r²SCAN+SOC predicts that Hf2ZrTiPd4Ge8 in I4mm, tetragonal has a ΔE_f of -0.52 eV/atom. DFT-PBEsol predicts that AuIn in Cmcm has a ΔE_f of -0.24 eV/atom. Measurements on AuIn (phase not stated) find a formation enthalpy of -10.8 kcal/mol (298.15 K). MS1 predicts that Fr2PdH6 in Fm-3m has an electron effective mass of 1.10 m_0. DFT-r2SCAN gives a neutral Ti-site vacancy (V_Ti) (site 3 of 6) in Ti2CoCu in P4mm, tetragonal (48-site supercell) a density of states N(E) averaged over approximately E_F ± 0.4 eV of 0.718 states/eV per atom, a spin polarisation in the vicinity of the Fermi level of -18.42 %, a total magnetization of the cell of 18.73 Bohr magnetons and a maximum local spin moment of 1.831 Bohr magnetons. PET-OMAD-S (machine-learned potential) predicts that Mo-site Ti (Ti_Mo) in MoN (molybdenum mononitride) in P3m1, trigonal (1 of 18 replaced) has a substitutional energy of -3.32 eV. HISS predicts that FePd2Ni6 in C2/m, monoclinic has a calculated VBM–CBM gap of 0.00 eV. DFT (LDA) predicts that Sn3S4Se2 in P3m1, trigonal has a compression modulus of 38 GPa. BEEF-vdW gives Au-site Zn (Zn_Au) in Pd2AuGa2 in P4/mbm, tetragonal (1 of 6 replaced) (remark: doubtful: it includes the strain energy of another functional's geometry) a substitutional energy of 0.11 eV. DFT-HSE06 gives MgCd2HgTe4 in Amm2, orthorhombic a calculated max. energy gap near E_F of 1.192 eV and a calculated energy of the lowest unoccupied state relative to the highest occupied state of 1.192 eV. DFT-r2SCAN gives In-site Al (Al_In) (site 1 of 2) in a sheet of In2Te3 (indium(III) telluride) (1 of 14 replaced) a calculated max. energy gap near E_F of 1.007 eV and a calculated energy of the lowest unoccupied state relative to the highest occupied state of 1.007 eV. DFT-r2SCAN predicts that a (10-10)-oriented slab of Sc2Co3Al (thickness ≈ 9 Å, indices referred to the ordered cell, Ni substituted for the outermost Co) has a magnetic moment of 0.48 μ_B/atom. DFT-HSE06 gives the (001) surface of Ti2Ga in Cmcm (4.5 Å film) a work function Φ of 4.50 eV.